First-principles data

When HfFe2AlSb [P4mm] is calculated with PBE, the formation energy per atom is -0.07 eV per atom. We ran PET-OMat-S (machine-learned potential) on InGaAs2 [R-3m] (+0.8% biaxial strain in the (0001) plane) and found that its cell volume per atom is 21.7 Å³ per atom. We ran r2SCAN+D3(BJ) on MgGeAs2 [I-42d] (on the lattice of MgSiAs2) and found that its C13 is 68.54 GPa, its C33 is 81.48 GPa, its C44 is 44.19 GPa, its Poisson's ratio (Hill) is 0.341, its longitudinal wave velocity of the polycrystalline aggregate is 5.068 km s⁻¹ and its transverse sound velocity vt of the polycrystalline aggregate is 2.493 km s⁻¹. We ran PBE on LiNbSe3 [R-3c, rhombohedral] (under an applied pressure of 4 GPa) and found that its density of states within about 0.2 eV of the Fermi energy is 0.155 states/eV per atom. We ran r2SCAN on Mg3Cd3Zn2O8 [Pmm2, orthorhombic] (-1.5% biaxial strain parallel to (001)) and found that its cell volume per atom is 10.7 Å³ per atom. When SnHfSiO6 [P2, monoclinic] (under an applied pressure of 1.5 GPa) is calculated with PBEsol, the cell volume per atom is 19.6 Å³ per atom. When K4CoNi3F12 [Im-3m, cubic] is calculated with PBE+U, the formation energy per atom is -2.67 eV per atom. We ran PET-MAD-S 1.6 (machine-learned potential) on ZrGe3Si2N8 [Pm, monoclinic] and found that its frequency of the lowest Γ-point optical mode (negative values denote imaginary frequencies) is 74.59 cm⁻¹.